* TiN(001)/a-ZrO2/TiN(001) stack with 5.2 extra O atoms per nm², O vacancy (3.9 Å into the amorphous ZrO2 from the electrode's outer plane; nearest its centre are O at 0.6 Å, Zr at 1.9 Å and Zr at 2.1 Å) in a stack: PBEsol on r2SCAN geometries (remark: atoms' shifts narrowly missed their lab check; one small model of the interface; includes a wider rearrangement of the stack; atoms move off their sites; the defect has rebonded away from its first site) average initial-state O 1s BE shift due to the defect for 2 atoms 2.7 Å from its center 0.11 eV, initial-state shift in the 1s binding energy of one oxygen atom caused by the defect centered 3.0 Å away 0.16 eV, initial-state shift in the 1s binding energy of one oxygen atom caused by the defect centered 3.1 Å away 0.20 eV, initial-state shift in the 1s binding energy of one oxygen atom caused by the defect centered 3.2 Å away 0.07 eV, initial-state ΔBE(O 1s) due to the defect (single atom, lower ΔBE of 2 site types 3.4 Å from defect center) 0.07 eV, defect-induced O 1s BE shift without final-state effects (one atom 3.4 Å from the defect center, higher signed value of the 2 site types there) 0.18 eV
* SiO2 on strain-relaxed Si0.75Ge0.25(001), Ge dangling bond (backed by two Si and one Ge) (charge -1; 1.0 Å into the Si0.75Ge0.25 from the interface; nearest its centre are Ge at 0.0 Å, Si at 2.4 Å and Si at 2.5 Å) in a stack: PBEsol on HSE06 geometries (remark: atoms' shifts narrowly missed their lab check; one small model of the interface; the alloy is an ordered stand-in) initial-state shift in the 1s binding energy of one oxygen atom caused by the defect centered 3.2 Å away -0.27 eV, initial-state shift in the 1s binding energy of one oxygen atom caused by the defect centered 3.3 Å away -0.29 eV, initial-state shift in the 2p binding energy of one silicon atom caused by the defect centered 3.6 Å away -0.36 eV, initial-state shift in the 2p binding energy of one silicon atom caused by the defect centered 3.7 Å away -0.36 eV, mean initial-state Si 2p core-level shift (CLS) in binding energy due to the defect for 2 atoms at 3.8 Å from its centre (lower in value of 2 inequivalent sets there) -0.37 eV, defect-induced Si 2p BE shift without final-state effects (one atom 3.8 Å from the defect center, higher signed value of the 2 site types there) -0.25 eV
* HfO2/SiO2 on a (110)-oriented silicon substrate, interstitial H (charge -1; 3.7 Å into the amorphous HfO2 from the SiO2/HfO2 interface nearest the channel's lower face; nearest its centre are H at 0.0 Å, Hf at 2.0 Å and Hf at 2.2 Å) in a stack: PBEsol on HSE06 geometries (remark: atoms' shifts narrowly missed their lab check; one small model of the interface; includes a wider rearrangement of the stack) initial-state shift in the 1s binding energy of one oxygen atom caused by the defect centered 3.4 Å away 0.04 eV, initial-state ΔBE(O 1s) due to the defect (single atom, lower ΔBE of 2 site types 3.7 Å from defect center) -0.07 eV, defect-induced O 1s BE shift without final-state effects (one atom 3.7 Å from the defect center, higher signed value of the 2 site types there) 0.00 eV, initial-state shift in the 4f binding energy of one hafnium atom caused by the defect centered 3.9 Å away 0.03 eV
* Al2O3/In0.5Ga0.5As(001) stack (cation-terminated substrate), O vacancy (charge +2; 1.7 Å into the amorphous Al2O3 from the interface; nearest its centre are O at 1.7 Å, Al at 1.8 Å and Al at 2.0 Å) in a stack: PBEsol on HSE06 geometries (remark: atoms' shifts narrowly missed their lab check; one small model of the interface; the alloy is an ordered stand-in) initial-state shift in the 1s binding energy of one oxygen atom caused by the defect centered 1.7 Å away 2.31 eV, initial-state shift in the 2p binding energy of one aluminum atom caused by the defect centered 1.8 Å away 1.26 eV, initial-state shift in the 2p binding energy of one aluminum atom caused by the defect centered 2.0 Å away 1.27 eV, initial-state shift in the 1s binding energy of one oxygen atom caused by the defect centered 2.2 Å away 1.77 eV, initial-state ΔBE(O 1s) due to the defect (single atom, lower ΔBE of 2 site types 2.3 Å from defect center) -0.55 eV, defect-induced O 1s BE shift without final-state effects (one atom 2.3 Å from the defect center, higher signed value of the 2 site types there) 0.56 eV